We ran HSE06 on a (001)-oriented surface of α-Mg2C3 (9.3 Å film) and found that its avg. NN distance rNN is 1.651 Å, its height difference between the highest and lowest nuclei in the film is 7.450 Å and its shortest nearest-neighbor distance is 1.316 Å.

We ran r2SCAN+D3(BJ) on the (001) surface of Ca2GeS4 [Fddd] (3.8 Å film) and found that its electron affinity is 3.4 eV.

When orthorhombic Pt4VTa3 [Fmm2, no. 42] is calculated with r²SCAN, the net magnetization is 0.1 Bohr magnetons per atom.

We ran r²SCAN on cubic Ru6Hf2C [Fm-3m, no. 225] and found that its a-axis length is 7.965 Å, its ρ is 12.82 g cm⁻³, its avg. NN distance rNN is 2.217 Å and its average bond length from Hf to its 12 closest atoms is 2.817 Å.

When orthorhombic Sc4Sb3Se [Cmmm, no. 65] is calculated with HISS, the D(E) averaged from about 0.4 eV below to about 0.4 eV above EF is 0.245 states/eV per atom.

We ran PBEsol on ScInAlN3 [C2/c] and found that its electron band mass is 0.61 mₑ.

We ran PBEsol on rhombohedral PbNiSr3O6 [R-3c, no. 167] and found that its maximum local spin moment is 1.495 Bohr magnetons.

When orthorhombic CuUCsS3 [Cmcm, no. 63] is calculated with optB88-vdW, the D(E) averaged from about 0.4 eV below to about 0.4 eV above EF is 0.774 states/eV per atom, the near-EF spin polarization is 97.24 % and the maximum local spin moment is 1.986 Bohr magnetons.

We ran r2SCAN+SOC on a (100)-oriented surface of tetragonal NbTa2TiC4 [I-4m2, no. 119] (11.0 Å film) (remark: doubtful: it includes the strain energy of another functional's geometry) and found that its E_surf is 1.7 J/m^2.

We ran PBEsol on K2Pt [Fm-3m] and found that its E_form is 0.2 eV atom⁻¹.

We ran r²SCAN on rhombohedral Au2MgCa [R-3m, no. 166] and found that its a-axis length is 4.656 Å, its c-axis length is 14.10 Å, its ρ is 8.622 g cm⁻³, its avg. NN distance rNN is 2.838 Å and its shortest nearest-neighbor distance is 2.773 Å.

When tetragonal Sn2Rh2Sr [I4/mmm, no. 139] is calculated with r²SCAN, the E_form is -0.7 eV atom⁻¹.

We ran vdW-DF2 on the S_O defect (next to 6 Ba) in tetragonal NiBa3O5 [I4/mcm, no. 140] (1 in 20) and found that its D(E) averaged from about 0.4 eV below to about 0.4 eV above EF is 0.723 states/eV per atom, its near-EF spin polarization is 36.79 %, its total spin moment per cell is 8.08 Bohr magnetons and its maximum local spin moment is 1.187 Bohr magnetons.

We ran HSE06 on a (100)-oriented surface of tetragonal InZnLa6 [I4/mmm, no. 139] (10.6 Å film) and found that its D(E) averaged from about 0.2 eV below to about 0.2 eV above EF is 0.880 states/eV per atom.

When a (100)-oriented surface of tetragonal Ga3V5 [I-4m2, no. 119] (5.5 Å film) is calculated with r²SCAN, the D(E) averaged from about 0.2 eV below to about 0.2 eV above EF is 1.015 states/eV per atom.

When the neutral Va_Au defect in hexagonal AuTa4C2P [P-6m2, no. 187] (32-atom cell) is calculated with OFR2, the D(E) averaged from about 0.4 eV below to about 0.4 eV above EF is 0.400 states/eV per atom.